Task: estimate the DFT-HSE06 result for a pair made of substitutional B on the Si site and the H interstitial (B$_\text{Si}$–H$_\text{i}$) in alpha-quartz silica in P3$_2$21, No. 154 (overall spin moment 1 μB when the defect charge is -1, 0 μB when it is -2) (remark: one charge is never the lowest (negative U); it has rearranged away from the named sites; the pair isn't bound at some charges; such energies were too low in their lab check).
Answer: optical ionization energy (vertical) for electron detrapping from charge -2 4.91 eV and E$_{em}$^vert (h⁺ capture, initial q = -2) 2.91 eV

Task: estimate the r2SCAN+rVV10 on rev-vdW-DF2 geometries result for an ordered monolayer of the phosphonic acid C8H19O3P (R-PO(OH)2 → RPO3H* + H*, R = octyl, H* on a surface anion) on pristine (001) facet of monoclinic-phase HfO$_2$ (remark: not checked against measurements; a small difference, which magnifies errors; at one density or more, protons moved, so the layer isn't quite the equation's product; at one density or more, includes a rearrangement of the surface).
Answer: ΔE per added molecule (2.53 → 3.79 molecules/nm², ΔE < 0 favorable) -3.6 eV

Task: estimate the rev-vdW-DF2//r2SCAN+rVV10 result for the ligand transfer F* + Si(CH3)4 → CH3* + SiF(CH3)3, which hands CH3 to a top Sc atom (originally bonded to 5 F) on fivefold site on the (100) surface of ScF$_3$ (1.62 nm² slab cell) (remark: r2SCAN+rVV10 missed its lab check on barriers).
Answer: forward activation barrier starting from the adsorbed reactant 1.89 eV, transition-state energy relative to the separated reactants 1.20 eV and activation energy of the reverse reaction, measured from the adsorbed products 0.87 eV

Q: What does RPBE//rev-vdW-DF2 give for the reaction Ru(EtCp)* → Ru* + (EtCp)* on Ru(10-15) (remark: this method puts whole depositions too far uphill)?
A: The reaction energy for separately adsorbed reactants and products is 0.38 eV.

Q: What does r2SCAN with a full core hole give for an O atom (of a hydroxyl; neighbours In at 2.18 Å (which has 6 O), Zn at 2.20 Å (6 O), In at 2.25 Å (6 O); H at 0.978 Å; 0.98 Å from the defect) at interstitial H (charge +1; as a hydroxyl; nearest metals In at 2.6 Å, Zn at 2.6 Å, In at 2.6 Å, In at 2.6 Å and In at 2.7 Å) in amorphous 5:1:3 indium-gallium-zinc oxide (convolved with a 1 eV broadening function, energies calibrated on the observed peak of ZnO) (remark: such values missed their lab check; a learned potential made the glass)?
A: The photon energy at which the O K-edge absorption cross section first reaches 0.25 Mb is 533.44 eV, the O K-edge absorption centroid position in the 528–548 eV window is 539.19 eV, the E$_{peak}$ (O K-edge XAS, peak 1 of 3) is 536.5 eV, the O K-edge XAS peak position (peak 2 of 3) is 540.1 eV and the energy of the 3rd of 3 peaks in the O K-edge XAS spectrum is 545.5 eV.

Task: estimate the LAK + Boltzmann transport with a constant relaxation time result for Bi2Ta3S6 in P63/mcm (r2SCAN structure) (remark: the same calculation in r2SCAN missed its lab check on Hall coefficients for a constant mean free path).
Answer: ordinary Hall coefficient R$_0$ at 295 K in a weak field parallel to a (negative for electron-like carriers) 10.8 ×10⁻¹⁰ m³/C, low-field ordinary R$_H$ (295 K, H ∥ c) 47.0 ×10⁻¹⁰ m³/C and directionally averaged low-field Hall coefficient R$_0$ at T = 295 K 22.9 ×10⁻¹⁰ m³/C

Task: estimate the r2SCAN+rVV10 result for Zn-Nb co-doped wurtzite GaN with 16.7% Zn and 8.33% Nb on the cation sites (zero stress, single Ga$_{36}$Zn$_8$Nb$_4$N$_{48}$ SQS, homogeneous polarization switching via the nonpolar h-BN-like phase) (remark: this method missed its lab check; real films switch at far lower fields).
Answer: intrinsic E$_c$ from the steepest slope of the path (forward) 33.1 MV/cm and theoretical intrinsic coercivity from the steepest slope of the polarization-reversal path, backward 32.0 MV/cm

Task: estimate the DFT-r2SCAN result for an O atom (bonded to 4 In; 3.80 Å from the defect) at interstitial H (charge +1; as a hydroxyl; nearest metals In at 2.7 Å, In at 2.8 Å, In at 2.8 Å, In at 3.0 Å and In at 3.0 Å) in In-Ga-O in the amorphous phase (In:Ga at. ratio 3:1) (remark: not checked against measurements; a learned potential made the glass; includes a lasting rearrangement of the glass; without the cell's charged background, about 0.2 eV higher per unit of positive charge; with the core hole its sign may differ).
Answer: initial-state ΔBE(O 1s) vs. the O mean in the defect-free film 0.05 eV and initial-state O 1s core-level binding energy shift relative to the same atom in the defect-free structure 0.27 eV

Q: What does PBE0-D3(BJ)/SMD//B3LYP-D4 give for the reaction HCl + Si(OH)$_3$(N(SiH$_3$)$_2$) → SiCl(OH)$_3$ + SiH$_3$(NHSiH$_3$) in aqueous solution (pure water as a continuum only, non-dissociated solutes at 1 mol/L) (remark: checked against only a few measurements)?
A: The Δ$_r$G(25 °C) is -32.6 kJ mol⁻¹.

Q: What does r2SCAN+rVV10 give for monoclinic HfO$_2$, space group P21/c, doped with strontium (3.12% of cation sites) and containing 1.56% compensating oxygen vacancies (film constrained in plane to the (001) net of the polar phase, biaxially strained by -3%, own lowest-energy orientation, alloy modeled by one Hf$_{31}$SrO$_{63}$ SQS) (remark: not checked against measurements)?
A: The energy relative to the polar orthorhombic Pca2_1 film is -22.4 meV per formula unit.

Q: What does DFT-HSE06 give for interstitial Al in Pb2ZrTiO6 in R3m (with the pure elements as reservoirs) (remark: not converged with the cell's size; a lower state may be missing; not checked against measurements)?
A: The charge-state +1 formation energy (E$_F$ at the VB maximum) is -1.76 eV.

Q: What does r2SCAN+rVV10 give for the etch step (*N)3Si(NH2) + H2O(g) → (*N)2Si(NH2)(OH) + *NH (H2O breaking the Si-N back bond) on a-Si$_3$N$_4$ surface model with 4.3 NH$_2$ sites and 4.3 NH sites per nm² (reacting Si initially has N nearest neighbors at 1.73, 1.73, 1.79 and 1.79 Å and loses its bond to the one at 1.79 Å, 1.16 nm² cell) (remark: its edge-sharing tetrahedra may be unusually reactive; one patch of a glass that a learned potential made; one site of one small amorphous model; the surface is metastable, as it has a lower form)?
A: The dipole change Δμ per cell along the outward surface normal (adsorbed-product state minus starting surface) is 0.06 e Å.

Task: estimate the DD-r2SCAN result for substitutional Hg on the Ga site (Hg$_\text{Ga}$) in β-gallium oxide in C2/m, No. 12 (charge-state-specific ground-state geometry) (remark: not checked against measurements).
Answer: relaxation volume of the defect with charge 0 10.9 Å3

Task: estimate the harmonic transition-state theory on RPBE//rev-vdW-DF2 result for the dissociation of Ta(NH$_2$)Br$_4$* into Ta(NH)Br$_4$* and H* on N-terminated ε-TaN(10$\bar{1}$1) (remark: only an estimate, as no saddle converged; a reactant or product has no intact minimum).
Answer: log10 of the reverse rate constant in s⁻¹ at 300 °C, per site at unit coverages -4.5

Q: What does LC-ωPBE-D3(BJ)/SMD//B3LYP-D4 with no outer waters give for the aqueous conversion of [CuBr(H2O)3] (distorted tetrahedral, singlet) to [CuBr(H2O)2] (T-shaped, singlet) (balanced by liquid water) (remark: not checked against measurements)?
A: The standard-state Gibbs free energy change (25 °C) is -14.0 kJ mol⁻¹.

Q: What does dielectric-dependent range-separated hybrid r2SCAN give for C on S's site beside a vacancy of S in the same plane in free-standing monolayer 2H-MoS2 (remark: a charge is only barely stable)?
A: The thermodynamically stable charge state with the Fermi level at mid-gap is 0.00 e, the highest stable charge state is 1 e and the q$_{min}$ (stable charge states) is -2 e.

Task: estimate the HSE06 (relaxed in HSE06) result for nitrogen incorporated in place of oxygen in a low-density amorphous InGaZnO$_4$ network (mass density 5.24 g/cm³) (O site with Ga, Zn and In neighbors at 1.82, 1.90 and 2.11 Å in the pristine host, Fermi level at the CBM, relative to ½N$_2$ and ½O$_2$) (remark: a learned potential made the glass; not checked against measurements, and a related check on crystals missed; one site in one model; includes a lasting rearrangement of the glass).
Answer: E^f (q = -1) 3.74 eV

Q: What does DD-PBE0 give for amorphous indium gallium oxide (2:1 In:Ga) with one O replaced by F (on O site, pre-defect bond distances to Ga/In/In = 1.84/2.11/2.20 Å, E$_C$ − E$_F$ = 0, w.r.t. ½F$_2$ and ½O$_2$) (remark: a learned potential made the glass; not checked against measurements; one site in one model)?
A: The E^f (q = +1) is -0.62 eV and the E^f (q = -1) is 0.66 eV.

Q: What does r2SCAN-D4//ωB97X-D3(BJ) give for the gas-phase dissociative ionization e⁻ + Hdmpd → CH3CCHC(CH2)CH3⁺ (rearranged) + CH3 + 2 e⁻ (parent molecule: 2,4-dimethyl-1,3-pentadiene)?
A: The thermochemical threshold at 0 K is 9.72 eV.

Q: What does r2SCAN+rVV10 give for the reaction O-[C5H13O2Si]* + MoO2Cl2 → O-MoOCl2(O[C5H13O2Si])* at a full inhibitor layer of trimethoxy(propyl)silane (bound by Si(nPr)(OMe)3 + H* → SiC5H13O2* + CH4O; 2.3 per nm²) on hydroxylated monoclinic ZrO2(-111), with 4.5 bridging OH per nm² (1.33 nm² cell) (remark: not checked against measurements; from a constrained structure, not a true saddle; the true top may be higher)?
A: The transition-state energy relative to the separated reactants is 0.41 eV and the E$_{TS}$ − E$_{IS}$, with the adsorbed state as initial state (IS) is 0.77 eV.

Task: estimate the LDA + Kubo-Greenwood on PBEsol geometries result for a-Co$_{80}$Si$_{20}$ (melt-quenched, begun with parallel moments, atoms at rest) (remark: the same calculation in PBEsol missed its lab check on glasses; a learned potential made the glass).
Answer: residual resistivity of one spin channel alone (spin parallel to the starting moments) 160 μΩ cm and residual resistivity of one spin channel alone (spin antiparallel to the starting moments) 250 μΩ cm

Q: What does HSE06 (partly with r2SCAN force constants) + T-matrix and Boltzmann transport give for a substitutional Co dopant (Co$_\text{C}$) in diamond (carbon) (1×10²⁰ cm⁻³ of defects in the +1 charge state, neglecting phonon-carrier scattering) (remark: the same calculation in r2SCAN missed its lab check on dopants that give free carriers; from a small supercell, whose images affect the defect strongly)?
A: The phonon thermal conductivity degradation (T = 300 K) is 74 % and the additional thermal resistivity at 300 K is 1.1 m K/kW.

Q: What does transition-state theory on optB88-vdW//r2SCAN+rVV10 give for HfCl4 adsorbed on (111) face of TiN with a complete NH adlayer in the bulk-continuation nitrogen sites (in-plane cell area 0.93 nm²) (remark: not checked against measurements)?
A: The activation energy for molecular desorption from the Arrhenius equation at 250 °C is 1.33 eV, the lg(k$_{des}$/s⁻¹), molecular desorption, T = 150 °C is 1.9, the lg(k$_{des}$/s⁻¹), molecular desorption, T = 250 °C is 5.0, the lg(k$_{des}$/s⁻¹), molecular desorption, T = 350 °C is 7.0 and the lg(k$_{des}$/s⁻¹), molecular desorption, T = 450 °C is 8.4.

Task: estimate the r2SCAN+rVV10 result for the reaction PH3 → PH2* + H* on clean Si(100)-p(2×2) with buckled dimers (in-plane cell area 1.18 nm²).
Answer: P–Si separation at the saddle point for the bond that forms 2.26 Å, H–Si separation at the saddle point for the bond that forms 1.87 Å, P–H separation at the saddle point for the bond that breaks 1.72 Å, lower limit of the transition-state imaginary frequency 933 1/cm and zero-point energy of the transition state less that of the separated reactants -0.03 eV